{"formula": "3C-silicon carbide", "sg": "F-43m, cubic", "case": "N_i center, net spin 1 μB at charge 0 and 0 μB at charge -1", "xc": "r2SCAN", "remark": "the carrier changes its orbital on the way; one charge would lose its carrier to a band; from an extrapolated curve; such barriers missed their lab check, and real ones can be far lower", "Marcus barrier for electron capture in charge state 0 [eV]": 0.25, "Marcus hole-capture barrier, q = -1 [eV]": 0.27}